Simulation summary

a bilayer of BiTeBr (Te-Bi-Br from the bottom) on BiTeBr (Br-Bi-Te from the bottom) in AcB AcB stacking, sites lettered from the bottom, anions in capitals
functional: rev-vdW-DF2
remark: not checked against measurements; sensitive to the choice of valence shells
E − E(AcB CbA): -22.42 meV per unit cell
vertical distance between the nearest atomic planes of adjacent layers: 3.040 Å